1. HfMgO3 (R3c, rhombohedral): r²SCAN average volume per atom 11 Å³/atom
2. RaSrSi2N4 (P21/c): r2SCAN+rVV10 average volume per atom 15 Å³/atom